First-principles data

formula & system & theory & remark & O-Al bond length (min) [angstrom] & distance from O to its farthest bonded Al neighbor [angstrom] & O–Si(ads) bond length [angstrom] \\
\hline
pristine (0001) facet of α-phase Al2O3 & surface O atom (bonded to 2 Al, and to Si of the adsorbate; 0.5 Å above the adsorbate-free surface's top heavy atom) beside reacted SiMe2(NMe2)2 (split into C4H12NSi (on Al and O) and C2H6N (on Al)), 0.73 nm⁻² coverage & r2SCAN+rVV10 & other products may be lower & 1.91 & 2.06 & 1.69 \\